Relaxed structures from a DFT study of cleavage through a sheet of Al on Ti sites in the (100) plane of TiN (Fm-3m); 2.79 Al per nm² or 1 per 4 primitive cells of the plane, neutral cell, cut between atomic planes 2.12 Å apart, with Ti and N outermost on both sides

They can include metastable forms, forms that only their symmetry keeps from distorting, and reference structures, such as a clean host or a free molecule. Many lattices were held, and may come from another functional. Learned potentials proposed many of the starting structures, and made any amorphous part.

A slab (6 N and 6 Ti atoms), relaxed in r2SCAN with the first 4 atoms held:
12
Lattice="2.9921 0 0 0 2.9921 0 0 0 23.1" pbc="T T F"
Ti 0 0 10.482
N 1.496 1.496 10.482
N 0 0 12.597
Ti 1.496 1.496 12.597
N 1.496 1.496 6.206
Ti 0 0 6.378
N 0 0 8.358
Ti 1.496 1.496 8.389
Ti 0 0 14.69
N 1.496 1.496 14.721
Ti 1.496 1.496 16.701
N 0 0 16.873

A slab (24 N and 24 Ti atoms), relaxed in r2SCAN with the first 16 atoms held:
48
Lattice="5.9841 0 0 0 5.9841 0 0 0 23.1" pbc="T T F"
Ti 0 0 10.482
Ti 2.992 0 10.482
N 1.496 1.496 10.482
N 4.488 1.496 10.482
Ti 0 2.992 10.482
Ti 2.992 2.992 10.482
N 1.496 4.488 10.482
N 4.488 4.488 10.482
N 0 0 12.597
N 2.992 0 12.597
Ti 1.496 1.496 12.597
Ti 4.488 1.496 12.597
N 0 2.992 12.597
N 2.992 2.992 12.597
Ti 1.496 4.488 12.597
Ti 4.488 4.488 12.597
N 1.496 1.496 6.206
N 4.488 1.496 6.206
N 1.496 4.488 6.206
N 4.488 4.488 6.206
Ti 0 0 6.378
Ti 2.992 0 6.378
Ti 0 2.992 6.378
Ti 2.992 2.992 6.378
N 0 0 8.358
N 2.992 0 8.358
Ti 1.496 1.496 8.389
Ti 4.488 1.496 8.389
N 0 2.992 8.358
N 2.992 2.992 8.358
Ti 1.496 4.488 8.389
Ti 4.488 4.488 8.389
Ti 0 0 14.689
Ti 2.992 0 14.689
N 1.496 1.496 14.721
N 4.488 1.496 14.721
Ti 0 2.992 14.689
Ti 2.992 2.992 14.689
N 1.496 4.488 14.721
N 4.488 4.488 14.721
Ti 1.496 1.496 16.701
Ti 4.488 1.496 16.701
Ti 1.496 4.488 16.701
Ti 4.488 4.488 16.701
N 0 0 16.873
N 2.992 0 16.873
N 0 2.992 16.873
N 2.992 2.992 16.873

A slab (1 Al, 24 N and 23 Ti atoms), relaxed in r2SCAN with the first 16 atoms held:
48
Lattice="5.9841 0 0 0 5.9841 0 0 0 23.1" pbc="T T F"
N 1.497 1.495 10.481
N 4.489 1.495 10.481
Ti 0.001 2.991 10.481
Ti 2.993 2.991 10.481
N 1.497 4.487 10.481
N 4.489 4.487 10.481
Ti 0.001 5.983 10.481
Ti 2.993 5.983 10.481
Ti 1.497 1.495 12.597
Ti 4.489 1.495 12.597
N 0.001 2.991 12.597
N 2.993 2.991 12.597
Ti 1.497 4.487 12.597
Ti 4.489 4.487 12.597
N 0.001 5.983 12.597
N 2.993 5.983 12.597
N 1.497 1.495 6.205
N 4.489 1.495 6.2
N 1.497 4.487 6.2
N 4.489 4.487 6.212
Ti 0.002 0.001 6.374
Ti 2.991 0.001 6.374
Ti 0.002 2.99 6.374
Ti 2.991 2.99 6.374
N 0.001 0 8.359
N 2.992 0 8.359
Ti 1.497 1.495 8.383
Ti 4.489 1.495 8.377
N 0.001 2.991 8.359
N 2.992 2.991 8.359
Ti 1.497 4.487 8.377
Ti 4.489 4.487 8.391
Ti 0.024 0.022 14.685
Ti 2.97 0.022 14.685
N 1.497 1.495 14.724
N 4.489 1.495 14.713
Ti 0.024 2.968 14.685
Ti 2.97 2.968 14.685
N 1.497 4.487 14.713
N 4.489 4.487 14.747
Ti 1.497 1.495 16.707
Ti 4.489 1.495 16.689
Ti 1.497 4.487 16.689
Al 4.489 4.487 16.703
N 3.032 3.03 16.852
N 5.946 3.03 16.852
N 3.032 5.944 16.852
N 5.946 5.944 16.852

A periodic cell of the crystal with a sheet of the guest (AlTi23N24), relaxed in r2SCAN:
{"group": "P4/mmm", "cell": {"a": 5.984, "c": 12.689}, "sites": [["Al", "1d", 0.5, 0.5, 0.5], ["N", "1a", 0, 0, 0], ["N", "1c", 0.5, 0.5, 0], ["N", "2f", 0, 0.5, 0], ["N", "2g", 0, 0, 0.3354], ["N", "2h", 0.5, 0.5, 0.3391], ["N", "4i", 0, 0.5, 0.3336], ["N", "4k", 0.2586, 0.2586, 0.5], ["N", "8r", 0.2503, 0.2503, 0.1669], ["Ti", "1b", 0, 0, 0.5], ["Ti", "2e", 0, 0.5, 0.5], ["Ti", "2g", 0, 0, 0.1698], ["Ti", "2h", 0.5, 0.5, 0.1661], ["Ti", "4i", 0, 0.5, 0.1672], ["Ti", "4j", 0.2511, 0.2511, 0], ["Ti", "8r", 0.2472, 0.2472, 0.3332]]}
